First-principles data

the MoSi2(10-11) surface reaction SiCl2N(CH3)2* → SiClN(CH3)2* + Cl* (hexagonal crystal structure, Si-terminated slab) was studied in RPBE//rev-vdW-DF2 (remark: not checked against measurements), where its reaction energy with each species adsorbed separately equals -0.46 eV.
the reaction C2H2* → CHC* + H* on Ni(111) was studied in harmonic transition-state theory on RPBE//rev-vdW-DF2, where its log10 k_fwd (s⁻¹) at 200 °C equals 1.7, its log10 k_fwd (s⁻¹) at 300 °C equals 3.8, its log10 k_fwd (s⁻¹) at 400 °C equals 5.3, its log10 of the reverse reaction rate per site in s⁻¹ at unit coverages and 300 °C equals 6.3 and its log10 of the reaction probability per gas-surface collision at 300 °C equals 0.0.
gaseous EtOH (name: ethanol) was studied in ωB97X-D3(BJ), where its Hirshfeld charge of the CH3 group equals 0.02 e, its Hirshfeld charge of the CH2 group equals 0.06 e and its Hirshfeld charge of the OH group equals -0.07 e.
one Sn atom on a perfect, vacancy-free 1T-PtSe2 ML sheet (freestanding) was studied in r²SCAN+rVV10 (remark: not checked against measurements; a trap on the path costs more to leave), where its energy barrier for passing through the monolayer from the landing site equals 1.55 eV.
The reaction MoOF4 → MoOF3* + F* at a full inhibitor layer of bis(dimethylamino)dimethylsilane (bound by SiMe2(NMe2)2 → SiC6H17N2* + ½ H2; 2.0 per nm²) on clean Mo(110) (cell footprint 1.54 nm²) was studied in rev-vdW-DF2//r²SCAN+rVV10 (remark: not checked against measurements; its electronic state is in doubt; the inhibitors move aside, over an unknown barrier), where its transition-state energy relative to the separated reactants equals -3.07 eV and its surface reaction barrier starting from the adsorbed state equals 0.26 eV.
a shorted capacitor of polar (Pca21) Hf0.5Zr0.5O2 (001) between Ti-ended TiC(111) electrodes (8 cation planes thick, ordered alloy, rock-salt TiC strained to fit the film, abrupt single-domain model, polarization counted from cubic fluorite, at the interface that the polarization points toward) was studied in r²SCAN+rVV10 (remark: not checked against measurements; the film became distorted at an interface; the film reconstructed here), where its number of contacts from film Zr to electrode Ti, normalized by interface area equals 13.9 per nm², its shortest Zr(film)–Ti(electrode) distance equals 2.99 Å and its mean interfacial bond length between film Zr and electrode Ti equals 3.42 Å.
A Zn atom (bonded to 5 O at 1.99 to 2.19 Å) (the higher in coupling of 2 such) in amorphous InGaZnO4 of low density (5.24 g/cm³) (defect-free, quenched sample 5) was studied in LAK on r²SCAN geometries (remark: such values missed their lab check; a learned potential made the glass), where its ⁶⁷Zn NMR quadrupolar coupling parameter C_Q equals 20.0 MHz.
gas-phase negative ion formation via e⁻ + C6F14 → CF3CF2CFCF2CF2CF3 + F⁻ (parent molecule: perfluorohexane) was studied in B2GP-PLYP-D3(BJ)//ωB97X-D3(BJ) (remark: not checked against measurements), where its thermodynamic threshold (T = 0 K) equals 1.36 eV.
the generalized stacking fault at half of the 1/6[11-2] displacement on (111) in a random fcc Cu0.917Ag0.083 alloy (neglecting segregation) was studied in RPBE on r²SCAN geometries (remark: not checked against measurements), where its generalised stacking fault energy equals 131 mJ/m².
Within HSE06+rVV10 on r²SCAN+rVV10 geometries, one Pb atom on a perfect, vacancy-free 1T-ZrS2 ML sheet (freestanding) (adsorption site, 48-atom periodic sheet) (remark: the spin state depends on the k-mesh) is found to have an E_HOMO − E_vac (atom side) of -4.65 eV and an E_LUMO vs. vacuum level on the side with the atom of -4.38 eV.
Within PW6B95-D3(BJ)//ωB97X-D3(BJ), the gas-phase addition MoO2(acac)2 + SiH4 → MoH(O)(SiH3O)(acac)2 (acac: acetylacetonate) (remark: not checked against measurements) is found to have a ΔH‡(298 K) relative to separated reactants on the singlet surface of 115.3 kJ/mol.
Within PBE0-D3(BJ)/SMD//B3LYP-D4 with no outer waters, the aqueous conversion of [TiOF(H2O)4]⁺ (distorted octahedral, singlet) to [TiF(OH)2(H2O)2]⁺ (trigonal bipyramidal, singlet) (balanced by liquid water) (remark: not checked against measurements) is found to have a standard Gibbs free energy change at 25 °C of 8.9 kJ/mol.